Q: What does ωB97M-V//ωB97X-D3(BJ) give for gaseous CF3CFCF2CF2CF3 (remark: not checked against measurements)?
A: The adiabatic electron affinity (AEA) is 2.79 eV.

Q: What does r2SCAN+rVV10 give for a surface Si atom (bonded to 3 Si, and to C of the adsorbate; 0.4 Å below the adsorbate-free surface's top heavy atom) beside intact adsorbed EtCOOH on pristine p(2×2)-reconstructed Si(100) with buckled dimers (areal coverage of 0.85 per square nanometer)?
A: The d$_{min}$(Si–Si) is 2.33 Å, the longest Si–Si bond length is 2.34 Å and the distance from surface Si to the bonded C atom of the adsorbate is 2.03 Å.

Q: What does transition-state theory on rev-vdW-DF2//r2SCAN+rVV10 give for the reaction [C5H14NSi]* + Ru(EtCp)2 → EtCp* + [C5H14NSi]Ru(EtCp)* (Ru(EtCp)2 = bis(ethylcyclopentadienyl)ruthenium) at a full inhibitor layer of (dimethylamino)trimethylsilane (bound by SiMe3(NMe2) → SiC5H14N* + ½ H2; 2.0 per nm²) on Mo(110) (clean surface) (10 Pa gas pressure, 1.54 nm² cell) (remark: not checked against measurements; from a constrained structure, not a true saddle; the final products' energy is unknown; with estimated vibrations)?
A: The log10 of the net rate per site in s⁻¹ at 150 °C, ignoring competing reactions is -44.8, the log10 of the net rate per site in s⁻¹ at 250 °C, ignoring competing reactions is -36.5 and the log10 of the net rate per site in s⁻¹ at 350 °C, ignoring competing reactions is -30.8.

Q: What does r2SCAN+rVV10 give for the reaction N-H* + Ru(EtCp)2 → N-Ru(EtCp)* + EtCpH (Ru(EtCp)2 = bis(ethylcyclopentadienyl)ruthenium) at a full inhibitor layer of butylamine (bound by BuNH2 → C4H11N*; 1.7 per nm²), less one molecule per cell, on amorphous Si$_{3}$N$_{4}$ surface with 4.3 NH$_{2}$ nm⁻² and 4.3 NH nm⁻² (1.16 nm² surface unit cell) (remark: not checked against measurements; its edge-sharing tetrahedra may be unusually reactive; one patch of a glass that a learned potential made; the slab has a lower form)?
A: The reaction energy before product desorption, relative to the separated reactants is 1.30 eV.

Task: estimate the BEEF-vdW on rescaled rev-vdW-DF2 geometries result for one silicon atom incorporated on the titanium sublattice of Al$_{3}$Ti at 4.0 Å below the aluminum-terminated (110) face (structural relaxation displaces silicon from the site) (remark: the same calculation in rev-vdW-DF2 missed its lab check on pure metals).
Answer: substitutional energy of Si at the Ti site (μ_Si and μ_Ti from the pure solids) 2.16 eV

Task: estimate the PBEsol ΔSCF on r2SCAN+rVV10 geometries result for a Hf atom (in C6H19HfInN3O2; bonded to O and 3 N) of the adsorbed product of the step In-O-H* + Hf(NMe2)4 → In-O-Hf(NMe2)3* + HNMe2 (earlier: InMe3 binds at O-H and loses Me as CH4, then H2O replaces the grafted group's Me with OH, releasing CH4 (twice)) on (101) surface of α-cristobalite SiO$_{2}$ with a single-silanol density of 4.9 nm⁻² (areal coverage of 0.61 per square nanometer) (remark: not checked against measurements; the product may have lower forms; less sure for a transition metal in a compound).
Answer: Hf 4f7/2 BE shift vs. Hf coordinated by 4 N in a free TDMAH molecule 1.23 eV

Task: estimate the HSE06 on r2SCAN geometries result for a Ga atom (bonded to 4 O at 1.80 to 1.88 Å) in amorphous phase of In-Ga-Zn-O with 4:2:3 cation stoichiometry (defect-free, melt-quenched sample 3) (remark: such values missed their lab check; a learned potential made the glass; the sign means little, as η is near 1).
Answer: ⁷¹Ga quadrupolar coupling constant C_Q -16.3 MHz

Task: estimate the transition-state theory on rev-vdW-DF2//r2SCAN+rVV10 result for the reaction MoCp2H2 → MoH2(C5H5)* + C5H5* (MoCp2H2 = bis(cyclopentadienyl)dihydridomolybdenum) on Cu(111) (clean surface) (10 Pa gas pressure, 0.88 nm² cell) (remark: this method missed its lab check on sticking probabilities; a higher saddle may lie on the way; the saddle covers only part of the step; with estimated vibrations).
Answer: log10 k$_{fwd}$ (k$_{fwd}$ in s⁻¹, adsorbed reactant) at 250 °C 3.2